tetragonal Al2 Ru3 W1 (#123), (100) plane strained biaxially by +2%, remaining dimensions unchanged
functional: r2SCAN
density of electronic states g(E) within roughly 0.2 eV on either side of the Fermi level: 0.487 states/eV per atom
direction-averaged in-plane stress σ_ip (positive for tension): 10.18 GPa

orthorhombic Co1 In2 Ir3 Zr2 (#21), (010)-plane biaxial strain: +3%
functional: r2SCAN
total magnetic moment per atom: 0.17 μ_B/atom

orthorhombic SiS2 (#72)
functional: HSE06+D3(BJ)
calculated electronic band gap: 3.87 eV

trigonal Mg2 Pd3 Sn1 (#164)
functional: r2SCAN
lattice parameter a: 4.537 Å
c lattice constant: 5.517 Å
mass per unit volume: 8.216 g/cm^3
average nearest-neighbor distance: 2.738 Å

monoclinic Ag1 Na1 Nb6 O16 (#5)
functional: r2SCAN
formation energy from the elements: -2.70 eV atom⁻¹

monoclinic Cd1 Hg2 Mg1 S4 (#8)
functional: MACE-MPA-0 (machine-learned potential)
K_0: 50 GPa

triclinic Al2 Bi1 Sb1 Ti8 (#2)
functional: PBEsol
formation energy from the elements: -0.31 eV atom⁻¹

antiperovskite Ca3SnO (Pm-3m)
functional: PBEsol
maximum phonon frequency at Γ (simulation cell): 346.6 cm^-1

hexagonal Mo1 P1 (#187)
functional: r2SCAN+D3(BJ)-ATM
ab-plane ρ × λ: 12.79 10⁻¹⁶ Ω m²
(ρλ)_c: 9.082 10⁻¹⁶ Ω m²

orthorhombic Cd3 Hg1 S2 Se2 (#25)
functional: mBJ
calculated electronic band gap: 1.56 eV

orthorhombic Ag1 K1 Rb1 Sb1 (#40)
functional: MACE-MPA-0 (machine-learned potential)
transverse sound velocity v_t of the polycrystalline aggregate: 1.244 km/s
Θ_D (elastic): 124.7 K

tetragonal Al2 Cu1 P1 Se2 (#119)
functional: r2SCAN
formation energy from the elements: -0.74 eV atom⁻¹

Hf2ZrTi3N6 (C2/m), +1.6% uniaxial strain along [100]
functional: PET-MAD-S 1.6 (machine-learned potential)
lowest zone-centre optic mode frequency (negative when imaginary): 105.3 cm^-1

monoclinic Nb1 O2 S4 Sn1 Ta1 (#8)
functional: r2SCAN
mass per unit volume: 5.139 g/cm^3
average nearest-neighbor distance: 2.230 Å
lattice parameter a: 11.52 Å
cell parameter along the b axis: 3.867 Å
c lattice constant: 8.611 Å
conventional unit cell angle β: 111.3 deg

rhombohedral Ir1 Ni1 Si4 (#166)
functional: HSE06
calculated electronic band gap: 0.00 eV

Mg5SSeTe3 (R3m), +0.8% uniaxial strain along [0001]
functional: evGW0@r2SCAN
calculated E_g^dir: 3.186 eV

monoclinic Ca2 Hf1 Sb4 V1 (#10)
functional: PBEsol
K_0: 59 GPa

Li4Be4AsP3 (Imm2)
functional: PBEsol
calculated electronic band gap: 1.26 eV

trigonal Ag3 Cs1 Se2 (#164)
functional: r2SCAN50
calculated E_g^dir: 5.402 eV

monoclinic Cd1 Na2 S3 Si1 Te1 (#8)
functional: PBEsol
electron effective mass: 0.22 mₑ

hexagonal In1 S2 Y1 (#194)
functional: PBEsol
lowest zone-centre optic mode frequency (negative when imaginary): 38.50 cm^-1
direction-averaged optical dielectric constant: 8.972
zero-frequency electronic refractive index (directional average): 2.995

tetragonal Au1 O4 P1 (#82)
functional: optB88-vdW
electron effective mass: 2.83 mₑ

Rb2SCl6 (Fm-3m)
functional: PET-MAD-S 1.6 (machine-learned potential)
arithmetic mean of the Voigt and Reuss shear moduli: 8.80 GPa
VRH Young's modulus: 22.03 GPa
c11: 22.93 GPa
c12: 10.67 GPa
c44: 11.21 GPa
Poisson's ratio (Hill): 0.251

rhombohedral Au3 Bi1 In1 Sn1 (#146), under +5.4% shear between [11-20] and [1-100]
functional: PBEsol
density of electronic states g(E) within roughly 0.2 eV on either side of the Fermi level: 0.410 states/eV per atom
energy difference ΔE with respect to the unstrained lattice: 1.205 meV per atom
σ_shear: 0.341 GPa